* BaRhSn4 (space group Cmcm): r2SCAN meta-GGA interband ε2 at 0.5 eV 100, interband ε2 at 0.75 eV 60, interband ε2 at 1 eV 39, interband ε2 at 1.25 eV 30, interband ε2 at 1.5 eV 28, interband ε2 at 2 eV 18
* Hf2AuB2 (space group Cmmm): r2SCAN meta-GGA interband ε2 at 0.5 eV 29, interband ε2 at 0.75 eV 22, interband ε2 at 1 eV 22, interband ε2 at 1.25 eV 14, interband ε2 at 1.5 eV 13, interband ε2 at 2 eV 9.4
* CaAgAuZn2 (space group Imm2): r2SCAN meta-GGA interband ε2 at 0.5 eV 92, interband ε2 at 0.75 eV 57, interband ε2 at 1 eV 42, interband ε2 at 1.25 eV 27, interband ε2 at 1.5 eV 19, interband ε2 at 2 eV 8.9
* CaMgPt4 (space group F-43m): r2SCAN meta-GGA interband ε2 at 3 eV 11, interband ε2 at 5 eV 6.0
* Pd8Al2Sb (space group Imm2): r2SCAN meta-GGA interband ε2 at 0.5 eV 75, interband ε2 at 0.75 eV 39, interband ε2 at 1 eV 26, interband ε2 at 1.25 eV 19, interband ε2 at 1.5 eV 20, interband ε2 at 2 eV 18
* RuRh5Al6 (space group Immm): r2SCAN meta-GGA interband ε2 at 3 eV 12, interband ε2 at 5 eV 5.1
* ZrNb2Ga (space group Cmcm): r2SCAN meta-GGA interband ε2 at 0.5 eV 90, interband ε2 at 0.75 eV 64, interband ε2 at 1 eV 43, interband ε2 at 1.25 eV 30, interband ε2 at 1.5 eV 29, interband ε2 at 2 eV 22
* CoIr3 (space group Pmm2): r2SCAN meta-GGA interband ε2 at 3 eV 23, interband ε2 at 5 eV 8.9
* Sc5Rh2PdIn2 (space group P4/mbm): r2SCAN meta-GGA interband ε2 at 0.5 eV 79, interband ε2 at 0.75 eV 60, interband ε2 at 1 eV 41, interband ε2 at 1.25 eV 27, interband ε2 at 1.5 eV 19, interband ε2 at 2 eV 19
* Zn (space group R-3m): r2SCAN meta-GGA interband ε2 at 3 eV 13, interband ε2 at 5 eV 2.0
* YSc2Al (space group Immm): r2SCAN meta-GGA interband ε2 at 0.5 eV 44, interband ε2 at 0.75 eV 33, interband ε2 at 1 eV 28, interband ε2 at 1.25 eV 24, interband ε2 at 1.5 eV 23, interband ε2 at 2 eV 20
* Sr2Pt3AuZn4 (space group P-4m2): r2SCAN meta-GGA interband ε2 at 0.5 eV 70, interband ε2 at 0.75 eV 41, interband ε2 at 1 eV 38, interband ε2 at 1.25 eV 29, interband ε2 at 1.5 eV 24, interband ε2 at 2 eV 16
* ScZr4In5 (space group P4/mmm): r2SCAN meta-GGA interband ε2 at 0.5 eV 35, interband ε2 at 0.75 eV 22, interband ε2 at 1 eV 15, interband ε2 at 1.25 eV 18, interband ε2 at 1.5 eV 19, interband ε2 at 2 eV 16
* Pd6SnAs (space group P4/mmm): r2SCAN meta-GGA interband ε2 at 3 eV 13, interband ε2 at 5 eV 6.4
* Sc4SnC2Te (space group P-6m2): r2SCAN meta-GGA interband ε2 at 3 eV 9.2, interband ε2 at 5 eV 8.2
* Mo2CuGa5 (space group Cmmm): r2SCAN meta-GGA interband ε2 at 0.5 eV 6.3, interband ε2 at 0.75 eV 9.9, interband ε2 at 1 eV 10, interband ε2 at 1.25 eV 11, interband ε2 at 1.5 eV 12, interband ε2 at 2 eV 20
* PdAuBi2 (space group P-3m1): r2SCAN meta-GGA interband ε2 at 3 eV 11, interband ε2 at 5 eV 5.8
* Ta2CuAu (space group Pmm2): r2SCAN meta-GGA interband ε2 at 3 eV 23, interband ε2 at 5 eV 9.8
* NiRhGaAl (space group Pmmm): r2SCAN meta-GGA interband ε2 at 0.5 eV 32, interband ε2 at 0.75 eV 21, interband ε2 at 1 eV 15, interband ε2 at 1.25 eV 12, interband ε2 at 1.5 eV 11, interband ε2 at 2 eV 11
* Y8SnGe3Te4 (space group R-3m): r²SCAN+rVV10 interband ε2 at 0.5 eV 11, interband ε2 at 0.75 eV 10, interband ε2 at 1 eV 13, interband ε2 at 1.25 eV 14, interband ε2 at 1.5 eV 14, interband ε2 at 2 eV 11
* Ru3Rh (space group P-6m2): r2SCAN meta-GGA interband ε2 at 3 eV 31, interband ε2 at 5 eV 7.6
* Sr3Zn2In3 (space group Cmcm): r2SCAN meta-GGA interband ε2 at 3 eV 12, interband ε2 at 5 eV 3.9
* AuGeSe3 (space group C2/m): r²SCAN+rVV10 interband ε2 at 0.5 eV 0.39, interband ε2 at 0.75 eV 0.00, interband ε2 at 1 eV 0.21, interband ε2 at 1.25 eV 3.0, interband ε2 at 1.5 eV 7.8, interband ε2 at 2 eV 11
* Sr2ZnGe2Si (space group P63/mmc): r2SCAN meta-GGA interband ε2 at 0.5 eV 9.2, interband ε2 at 0.75 eV 6.3, interband ε2 at 1 eV 4.6, interband ε2 at 1.25 eV 6.2, interband ε2 at 1.5 eV 17, interband ε2 at 2 eV 23